| Crystal | Symmetry | Method | Result |
|---|---|---|---|
| Co3PdGeSi3 | R3 | PBEsol | elastic modulus C33 334.1 GPa; elastic modulus C44 81.09 GPa; isotropic Poisson ratio (VRH) 0.320; polycrystalline longitudinal sound velocity 6.362 km s⁻¹; transverse elastic wave velocity in the polycrystal 3.276 km s⁻¹; Debye temperature from elastic constants 481.0 K |
| ZrGe2N4 | R3m | PBEsol | elastic modulus C33 245.1 GPa; elastic modulus C44 73.52 GPa; isotropic Poisson ratio (VRH) 0.321; polycrystalline longitudinal sound velocity 6.862 km s⁻¹; transverse elastic wave velocity in the polycrystal 3.525 km s⁻¹; Debye temperature from elastic constants 523.1 K |
| PbAg2S2 | P-3m1 | PBEsol | elastic modulus C33 98.61 GPa; elastic modulus C44 25.76 GPa; isotropic Poisson ratio (VRH) 0.360; polycrystalline longitudinal sound velocity 3.623 km s⁻¹; transverse elastic wave velocity in the polycrystal 1.692 km s⁻¹; Debye temperature from elastic constants 204.6 K |
| SrLiSF | P4/nmm | PBEsol | elastic modulus C33 77.05 GPa; elastic modulus C44 37.21 GPa; isotropic Poisson ratio (VRH) 0.240; polycrystalline longitudinal sound velocity 5.312 km s⁻¹; transverse elastic wave velocity in the polycrystal 3.108 km s⁻¹; Debye temperature from elastic constants 398.7 K |
| CsNaH2 | R3m | PBEsol | elastic modulus C33 43.38 GPa; elastic modulus C44 5.83 GPa; isotropic Poisson ratio (VRH) 0.340; polycrystalline longitudinal sound velocity 2.699 km s⁻¹; transverse elastic wave velocity in the polycrystal 1.330 km s⁻¹; Debye temperature from elastic constants 160.8 K |
| Cd3SnS4 | P4/mmm | HSE06 | elastic modulus C33 130.7 GPa; elastic modulus C44 30.44 GPa; isotropic Poisson ratio (VRH) 0.302; polycrystalline longitudinal sound velocity 4.498 km s⁻¹; transverse elastic wave velocity in the polycrystal 2.397 km s⁻¹; Debye temperature from elastic constants 287.7 K |
| KLi2Sb | R3m | PBEsol | elastic modulus C33 32.53 GPa; elastic modulus C44 2.40 GPa; isotropic Poisson ratio (VRH) 0.263 |
| MgHgO2 | R-3m | optB88-vdW | elastic modulus C33 373.1 GPa; elastic modulus C44 1.27 GPa; isotropic Poisson ratio (VRH) 0.386 |
| Pb3HgS4 | P4/mmm | PBEsol | elastic modulus C33 139.4 GPa; elastic modulus C44 16.50 GPa; isotropic Poisson ratio (VRH) 0.303; polycrystalline longitudinal sound velocity 3.470 km s⁻¹; transverse elastic wave velocity in the polycrystal 1.846 km s⁻¹; Debye temperature from elastic constants 211.6 K |
| HfTi3Ge2 | I4mm | PBEsol | elastic modulus C33 290.7 GPa; elastic modulus C44 81.31 GPa; isotropic Poisson ratio (VRH) 0.300 |
| BaCu2B2 | I4/mmm | PBEsol | elastic modulus C33 123.5 GPa; elastic modulus C44 35.25 GPa; direction-averaged ωp 5.470 eV; unscreened plasma energy in the basal plane 6.019 eV; ωp ∥ c 4.161 eV; directionally averaged resistivity–mean free path product 12.42 10⁻¹⁶ Ω m² |
| WNb2Si2 | P4/mbm | PBEsol | elastic modulus C33 311.6 GPa; elastic modulus C44 157.1 GPa; isotropic Poisson ratio (VRH) 0.257; polycrystalline longitudinal sound velocity 6.554 km s⁻¹; transverse elastic wave velocity in the polycrystal 3.750 km s⁻¹; Debye temperature from elastic constants 502.3 K |